DFT results

LDA predicts that the (010) surface plane of Al6PAs5 (space group Cm) (d_slab = 12.0 Å) has an electron affinity of 4.6 eV.